Simulation summary

Q: What does optB88-vdW//rev-vdW-DF2 give for the bond scission CH$_3$OH(a) → CH$_3$O(a) + H(a) on Mo(321) with an ethylbenzene adlayer of 1.2 molecules/nm² (1.67 nm² cell, PhEt: ethylbenzene) (remark: not checked against measurements)?
A: The reaction energy (each species adsorbed separately) is -1.89 eV.

Q: What does r2SCAN on r2SCAN+rVV10 geometries give for the reaction Zn-O + CH3OH → Zn-OCH3 + H-O of one molecule with one Zn-O bond in amorphous InGaZnO4 (at one 1.99 Å bond picked for a low product, with the attacked Zn bonded to 5 O, and the leaving O to 1 Ga, 2 Zn and 1 In at angles of 88°, 104° and 137° to the bond) (remark: the same calculation in r2SCAN+rVV10 missed its lab check on reaction energies; a learned potential made the glass; other bonds change too; the search is unsure in glasses with a metal; the molecule splits at another bond first; the attacked bond doesn't fully break)?
A: The reaction energy (from the free gas and the empty glass, negative if favourable) is 0.65 eV.

Task: estimate the RPBE//rev-vdW-DF2 result for N$_2$H$_4$* → NH$_2$NH* + H* on EtCp-precovered Ir(111) (1.2 EtCp/nm²) (1.61 nm² surface supercell) (remark: not checked against measurements).
Answer: reaction energy (each species adsorbed separately) 0.18 eV

Task: estimate the ωB97M-V//r2SCAN+rVV10 result for the reaction Al(CH3)2* → AlCH3* + CH3* (decomposition of an adsorbed fragment; the group's CH3 moves to a surface In atom that is bonded to its site, and its Al atom bonds to a surface As atom that is two bonds from its site) at two bonded surface atoms (In-CH3 and As-Al(CH3)2) on otherwise adsorbate-free InAs(110) surface (surface cell area 1.57 nm²) (remark: not checked against measurements; the surface rearranged as it relaxed).
Answer: reaction energy 0.67 eV and reaction energy (to the product, at the best site found) 0.31 eV

Task: estimate the r2SCAN+rVV10//rev-vdW-DF2 result for the reaction between the adsorbates Al(CH$_3$CH(CH$_2$)CH$_3$) and H that leaves one Al adatom and surface-bound CH$_3$CH(CH$_3$)CH$_3$ on RuAl(110) terminated by aluminum and ruthenium (remark: this method puts whole depositions too far uphill; the slab's lower magnetic state isn't used).
Answer: reaction energy (each species adsorbed separately) 0.42 eV

Task: estimate the r2SCAN+rVV10//rev-vdW-DF2 result for the elementary step SiI$_3$CH$_3$* → CH$_3$* + SiI$_3$* over Mo/Si-terminated MoSi$_2$(110) (tetragonal phase) (remark: not checked against measurements).
Answer: reaction energy (each species adsorbed separately) 0.38 eV

Q: What does rev-vdW-DF2 give for the reaction H2* → 2 H* on Rh(211) precovered with 7.5 O per nm² (1.07 nm² cell) (remark: not checked against measurements)?
A: The reaction energy (each species adsorbed separately) is -0.32 eV.

Task: estimate the optB88-vdW//rev-vdW-DF2 result for Al(C$_2$H$_5$)* → Al* + C$_2$H$_5$* on the Al-terminated Ni$_2$Al$_3$(10$\bar{1}$1) surface (remark: this method puts whole depositions too far uphill).
Answer: reaction energy (each species adsorbed separately) -0.30 eV

Q: What does HSE06-D3(BJ)//r2SCAN+rVV10 give for the etch step *AsH2 + *AsH → *As + AsH3(g) (AsH3 forming from AsH2 and a neighbouring AsH; once the site has reacted with 3 HBr) on bare (110) surface of GaAs (1.35 nm² supercell) (remark: not checked against measurements; other bonds change too; the initial surface may have a lower form)?
A: The reaction energy (to the separated products, at the best site found) is 1.14 eV.